| crystal | symmetry | theory | result |
|---|---|---|---|
| Zr6GeTe2 | P-62m, #189 | DFT-r2SCAN | imaginary part of the dielectric constant due to interband transitions at 3 eV 13; imaginary part of the dielectric constant due to interband transitions at 5 eV 9.1 |
| SrMg4Pd2 intermetallic | P42/mnm, #136 | DFT-r2SCAN | imaginary part of the dielectric constant due to interband transitions at 0.5 eV 50; imaginary part of the dielectric constant due to interband transitions at 0.75 eV 47; imaginary part of the dielectric constant due to interband transitions at 1 eV 30; imaginary part of the dielectric constant due to interband transitions at 1.25 eV 27; imaginary part of the dielectric constant due to interband transitions at 1.5 eV 19; imaginary part of the dielectric constant due to interband transitions at 2 eV 9.9 |
| Nb12RhSn3 | Pmmm | DFT-r2SCAN | imaginary part of the dielectric constant due to interband transitions at 3 eV 17; imaginary part of the dielectric constant due to interband transitions at 5 eV 10 |
| MgAu6Zn5 intermetallic | Immm, #71 | DFT-r2SCAN | imaginary part of the dielectric constant due to interband transitions at 3 eV 6.2; imaginary part of the dielectric constant due to interband transitions at 5 eV 3.5 |